With r²SCAN, we obtain for ZnO (space group P6_3mc) doped with 5.9×10²⁰ cm⁻³ of B replacing 1.39% of the Zn atoms (periodic array of neutral dopants, at the undoped r2SCAN lattice, site symmetry 3m) (remark: not checked against measurements) an average B nearest-neighbor distance of 1.530 Å, a distance from B to its closest neighboring atom of 1.527 Å, a maximum nearest-neighbour distance of B of 1.531 Å, an off-centre displacement of boron of 0.02 Å and a mean undoped-host bond length at the substitution site of 1.973 Å.